DFT results

r²SCAN predicts that CdLaPO (R-3m) has an electron DOS effective mass of 0.69 mₑ, an effective conduction band density of states (300 K) of 1.5e+19 per cm³, an energy difference between the first and second conduction bands of 0.37 eV, a hole mass of 0.62 mₑ, a mdh* of 1.4 mₑ and an effective density of states in the valence band at 300 K of 4.2e+19 per cm³.
r²SCAN predicts that Sr2LaZn (P4mm) has a stiffness coefficient c11 of 46.5 GPa, a stiffness coefficient c12 of 8.9 GPa, a stiffness coefficient c13 of 12.0 GPa, a stiffness coefficient c33 of 31.7 GPa, a stiffness coefficient c44 of 13.1 GPa and a stiffness coefficient c66 of 14.5 GPa.
r²SCAN gives AlNb5Sb2 (I4/mcm) a resistivity–mean free path product along the worst axis of 25.2 ×10⁻¹⁶ Ω m².
r²SCAN predicts that Al3PdRu2 (Cmmm) has an unscreened plasma frequency of 4.87 eV, an rms band velocity at the Fermi level of 7.91 ×10⁵ m/s, a ρ0 × λ of 16.8 ×10⁻¹⁶ Ω m², a minimum unscreened plasma frequency of 4.10 eV, a largest principal plasma frequency of 5.52 eV and a ρλ product along the best axis of 13.4 ×10⁻¹⁶ Ω m².
r²SCAN predicts that Ga3Rh4MgY2 (P-4m2) has a formation enthalpy of -0.81 eV/atom.
r²SCAN predicts that Ga2NiHf (Cmcm) (remark: metallic, and in good metals electrons carry most of the heat) has a B/G of 1.92, a compressional wave velocity of 4.96 km s⁻¹, a sound velocity vT (shear mode) of 2.75 km s⁻¹, a mean sound velocity vm of 3.06 km s⁻¹, a Debye temp. of 370 K and an amorphous limit of the lattice thermal conductivity of 0.96 W m⁻¹ K⁻¹.
r²SCAN+U+rVV10 predicts that In2MnCsCl5 (I4/mcm) has an electron DOS effective mass of 0.79 mₑ, an effective conduction band density of states (300 K) of 1.7e+19 per cm³, an E(next same-spin CB) − E(lowest CB) of 0.28 eV, a hole mass of 0.90 mₑ, a mdh* of 3.0 mₑ and an effective density of states in the valence band at 300 K of 1.3e+20 per cm³.
r²SCAN predicts that Hf4PdGa3 (Pmm2) has a real part of the dielectric function at 633 nm of -2.3 and an imaginary part of the dielectric function at 633 nm of 16.
r²SCAN gives Sn4Zn4Ba3 (Immm) a per-atom electron population of the occupied Ba(5p) states of 6.0, a normalized first moment of the occupied Ba 5p projected density of states about EF of -13.94 eV, a per-atom electron population of the occupied Zn(3d) states of 10, a normalized first moment of the occupied Zn 3d projected density of states about EF of -7.60 eV, a per-atom electron population of the occupied Sn(5s) states of 1.7 and a normalized first moment of the occupied Sn 5s projected density of states about EF of -7.45 eV.
r²SCAN+rVV10 gives VCo2Te3 (P21/m) a minimum cobalt–vanadium bond distance d_min of 2.40 Å and a minimum cobalt–tellurium bond distance d_min of 2.54 Å.
r²SCAN predicts that Pt4Pd4Sb (I4/mmm) has a width of the hyperbolic region of 0.00 eV and an average interband ε₂ between 800 and 2500 nm of 59.
r²SCAN+U predicts that NpTl2Te2O8 (P-1) has a calculated band gap of 1.72 eV.
r²SCAN gives Ga9Au5Cs (P63/mmc) a per-atom electron population of the occupied Cs(5p) states of 5.9, a normalized first moment of the occupied Cs 5p projected density of states about EF of -9.30 eV, a per-atom electron population of the occupied Au(5d) states of 9.5, a normalized first moment of the occupied Au 5d projected density of states about EF of -5.39 eV, a per-atom electron population of the occupied Ga(4s) states of 1.2 and a normalized first moment of the occupied Ga 4s projected density of states about EF of -6.32 eV.
r²SCAN predicts that NaTl (sodium thallide) (Cmcm) has a CIE L* of 86, an a* (CIELAB colour) of 0.00, a color parameter b* of 5 and a C*ab of 5.
r²SCAN predicts that Ir3GdB2 (P6/mmm) has a CIE L* of 74, an a* (CIELAB colour) of 1, a color parameter b* of 2 and a C*ab of 3.
r²SCAN+rVV10 gives VSI (P21/m) a resistivity–mean free path product along the worst axis of 180 ×10⁻¹⁶ Ω m² and a spin polarisation of the current of 100 %.
HSE06 gives Co(BF4)2 (cobalt fluoroborate) (C2/c) a calculated band gap of 5.50 eV.
r²SCAN predicts that Y2LiRbO4 (Cmcm) has a Li quadrupolar coupling constant CQ (absolute value) of 0.137 MHz, a highest nuclear quadrupole resonance frequency of lithium of 0.071 MHz, a Vzz(Y) of 4.27 ×10²¹ V/m² and an Y-site field-gradient asymmetry parameter of 0.07.
r²SCAN+rVV10 predicts that PaCsAt6 (R-3m) has a per-atom electron population of the occupied At(6p) states of 5.1 and an astatine 6p band centre (filled states only, valence band top at zero) of -1.86 eV.
r²SCAN predicts that AlAu2Cu4 (Cmmm) has an abs. cross section per particle volume (small sphere in water, 400–700 nm) of 21 μm²/μm³ and an abs. cross section per particle volume (small sphere in water, 700–1350 nm) of 2.5 μm²/μm³.
r²SCAN gives SrZr4As6O24 (R-3) a Vzz(Sr) of -12.0 ×10²¹ V/m², a Sr-site field-gradient asymmetry parameter of 0.00, a Sr quadrupolar coupling constant CQ (absolute value) of 88.8 MHz, a highest nuclear quadrupole resonance frequency of strontium of 14.8 MHz, a Vzz(As) of -2.01 ×10²¹ V/m² and an As-site field-gradient asymmetry parameter of 0.70.
HSE06 predicts that MnAg2Se3 (C2/c) has a calculated band gap of 0.00 eV.
r²SCAN+rVV10 predicts that AgP15 (P-1) has a Vzz(Ag) of -7.42 ×10²¹ V/m² and an Ag-site field-gradient asymmetry parameter of 0.55.
r²SCAN predicts that Cr3W2B4 (P21/c) has an atomic volume of 9.5 Å3/atom.